Sn₇Ge (space group #8) by DFT (LDA) (remark: doubtful: it includes the strain energy of another functional's geometry) -> ΔEf 0.05 eV/atom
Pb₂Ni₉Sm (space group #141) by DFT (PBE) -> ΔEf 0.03 eV/atom
Mn₂Gd₂O₅ (space group #55) by PBE+U -> ΔEf -2.88 eV/atom
SnHfS₄ (space group #115) by PET-OMat-S (machine-learned potential) -> ΔEf -0.75 eV/atom
SiSn (space group #225) by DFT (PBE) -> ΔEf 0.34 eV/atom
Ge₃C (space group #187) by PET-OMat-S (machine-learned potential) -> ΔEf 0.56 eV/atom
LuYCe₂O₆ (space group #6) by MACE-MPA-0 (machine-learned potential) -> ΔEf -3.56 eV/atom
AgLaOTe (space group #156) by DFT (PBEsol) -> ΔEf -1.50 eV/atom
TiHf₂CN₂ (space group #107) by DFT (PBE) (remark: doubtful: it includes the strain energy of another functional's geometry) -> ΔEf -1.43 eV/atom
Ga₂B₃As₅ (space group #160) by DFT (PBEsol) -> ΔEf 0.06 eV/atom
Al₄Ga₂AsPSb₄ (space group #156) by DFT (PBE) -> ΔEf -0.23 eV/atom
InGa2AlS6 (space group R3) by DFT (LDA) -> ΔEf -0.79 eV/atom
Ni₉PtFe₂ (space group #123) by DFT (PBE) -> ΔEf -0.08 eV/atom
Cd₃ZnSn₂SSe₅ (space group #156) by PET-OMAD-S (machine-learned potential) -> ΔEf -0.43 eV/atom
RuTaBa₂O₆ (space group #123) by DFT (PBEsol) -> ΔEf -2.58 eV/atom
Sn₃HfS₇Se (space group #156) by DFT (LDA) (remark: doubtful: it includes the strain energy of another functional's geometry) -> ΔEf -0.78 eV/atom